According to SevenNet-l3i5 (machine-learned potential), the (110) surface of RbClF (space group I4/mmm) (8.4 Å film) has a surface energy of 0.13 J/m2.